Q: What does r2SCAN give for C on O's site next to Y on Hf's site in HfZrO4 (space group Pc) (polar orthorhombic phase, Hf and Zr in alternate (001) planes, charge +1, on the O site with 2 Zr at 2.04 to 2.16 Å and 1 Hf at 2.13 Å) (remark: such values missed their lab check, which had only other elements)?
A: The initial-state ΔBE(Zr 3d) vs. defect-free crystal (single atom at r = 2.4 Å from defect center) is -0.78 eV, the initial-state ΔBE(Zr 3d) vs. defect-free crystal (single atom at r = 2.5 Å from defect center) is -0.36 eV, the initial-state ΔBE(Hf 4f) vs. defect-free crystal (single atom at r = 3.7 Å from defect center) is 0.35 eV and the initial-state ΔBE(Hf 4f) vs. defect-free crystal (single atom at r = 4.6 Å from defect center) is 0.35 eV.

Q: What does r2SCAN give for a defect pair of Zr-site Mg and Zr-site Mg in monoclinic ZrO2 (space group P21/c) (in the q = -2 charge state) (remark: such values missed their lab check, which had only other elements)?
A: The initial-state ΔBE(Zr 3d) vs. defect-free crystal (single atom at r = 4.0 Å from defect center) is -0.44 eV and the initial-state ΔBE(Zr 3d) vs. defect-free crystal (single atom at r = 4.4 Å from defect center) is -0.38 eV.